DFT results

compound; space group; system; method; result
BSb3N; P-3; -; r²SCAN; "ratio of the second-greatest to the greatest of the three principal plasma energies 1; share of sunlight that a flat surface absorbs 39 %; transmittance of daylight through a film 10 nm thick 14 %; plasmonic quality −ε1/ε2 at 633 nm 0.00; reflectance at 633 nm 60 %; contrast of the reflectance between polarisations at 633 nm 9 points"
Zr3Sc4MnN8; R-3m; -; r²SCAN; volume 12 Å³/atom
BeZrP; P63/mmc; -; r²SCAN; formation energy -0.9 eV/atom
GeSi9C10; Pmm2; -; r²SCAN; bulk modulus 224 GPa
TaBaO3; Pm-3m; -; r²SCAN; "contrast of the reflectance between polarisations at 633 nm 0 points; redness a* less yellowness b* -45"
Be5Ti4Si3; P2; -; r²SCAN; volume 12 Å³/atom
AlNb6Ta; I4/mmm; (3 1 0) face; r²SCAN; surface energy 2.5 J/m2
actinium sesquioxide; Cmcm; -; HSE06; calculated band gap 4.7 eV
Te7Se2; P2/c; -; r²SCAN; "density 5.24 g/cm³; energy above competing phases 38 meV/atom; cohesive energy 2.30 eV/atom"
BeGa2O4; Pnma; -; HSEsol; net magnetic moment 0.0 μB/atom
LaInB2O6; R-3; -; r²SCAN; formation energy -2.8 eV/atom
molybdic anhydride; R3; (3-1-21) face; r²SCAN; surface energy 0.5 J/m2